the reaction Ni(PF3)4(g) + Al(CH3)3(g) → NiAl(s) + 4 PF3(g) + 3/2 C2H6(g) was studied in ωB97M(2) with measured sublimation enthalpies and rev-vdW-DF2's formation energy of the solid (remark: the same calculation in ωB97M-V missed its lab check), where its reaction enthalpy at 298 K equals 1.73 eV.
Within rev-vdW-DF2, Rh(C2H4)2Cp adsorbed on Rh(111) precovered with 10.2 O per nm² (surface cell area 1.57 nm²) is found to have a net Bader charge on the adsorbate of 0.88 e, a work function change on adsorption of -2.07 eV and a highest harmonic wavenumber of the adsorbate of 3159 cm-1.
Within r²SCAN, a Zn atom (bonded to 4 O; to 5 O without the defect; 3.16 Å from the defect) at an O vacancy holding one H (charge +1; as H on metal; the missing O was bonded to 1 In and 2 Ga; nearest metals Ga at 1.9 Å, In at 2.0 Å, Ga at 2.9 Å, In at 3.1 Å and Zn at 3.3 Å) in amorphous In-Ga-Zn-O (In:Ga:Zn = 1:2:1) (remark: not checked against measurements; a learned potential made the glass; includes a lasting rearrangement of the glass; without the cell's charged background, about 0.2 eV higher per unit of positive charge; with the core hole its sign may differ) is found to have an initial-state Zn 1s binding-energy shift (relative to its element's mean in the defect-free film) of 0.43 eV and an initial-state Zn 1s binding-energy shift (relative to the same atom without the defect) of 0.41 eV.
Interstitial B in monoclinic HfO2 (P21/c) (net spin 0 μB at charge +3 and 1 μB at charge +2, in a metastable form at charge +2) was studied in HISS (remark: one charge is never the lowest (negative U)), where its mass-weighted displacement ΔQ between the charge states (+3/+2) equals 3.04 amu^½ Å and its largest displacement of an atom between the charge states (+3/+2) equals 0.15 Å.